{"compound": "monoclinic Co2 Ga1 Ge1", "space_group": "P21", "method": "r2SCAN", "bulk modulus B0 [GPa]": 176}